[MACE-MPA-0 (machine-learned potential)] Sr2CuO4 in I4/mmm, N substituting for O (next to 1 Cu), 1 in 20: substitution energy E_sub = 4.24 eV
[PET-OMat-S (machine-learned potential)] NiZnAl4 in I422, Fe-on-Ni substitution (FeNi), 1/4 substitution: substitution energy E_sub = 0.53 eV
[PBE] ordered Ba0.5Ca0.5F2 in R-3m, Lu-on-Ba substitution (LuBa), 1/4 substitution: substitution energy E_sub = 1.58 eV
[LDA] Mo4SSe3Te4 in P3m1, As-on-Te substitution (AsTe) (site 4 of 4), 1/12 substitution (remark: doubtful: it includes the strain energy of another functional's geometry): substitution energy E_sub = 0.44 eV
[SevenNet-0 (machine-learned potential)] TiTaCN in R3m, P-on-C substitution (PC), 1/7 substitution: substitution energy E_sub = 0.86 eV
[BLYP+D3] In2GaP3 in P3m1, Mg-on-In substitution (MgIn) (site 2 of 2), 1/8 substitution (remark: doubtful: it includes the strain energy of another functional's geometry): substitution energy E_sub = -0.72 eV
[LDA] YAlPAs in Pmm2, S substituting for P, 1 in 8 (remark: doubtful: it includes the strain energy of another functional's geometry): substitution energy E_sub = -1.22 eV
[PBE] Li2AgSb in Cmcm, Te-on-Sb substitution (TeSb), 1/8 substitution: substitution energy E_sub = -0.36 eV
[r²SCAN] LiPd7 in Fm-3m, Cu-on-Li substitution (CuLi), 1/4 substitution (remark: doubtful): substitution energy E_sub = 1.19 eV
[WC] Mg3S2Se in P-3m1, P substituting for Se, 1 in 4 (remark: doubtful: it includes the strain energy of another functional's geometry): substitution energy E_sub = 2.44 eV
[MACE-MPA-0 (machine-learned potential)] sinoite (Si2N2O), Cl-on-O substitution (ClO), 1/6 substitution: substitution energy E_sub = 4.08 eV
[PBEsol] fluorite-type CoSi2 in Fm-3m, Au substituting for Co, 1 in 8: substitution energy E_sub = 1.96 eV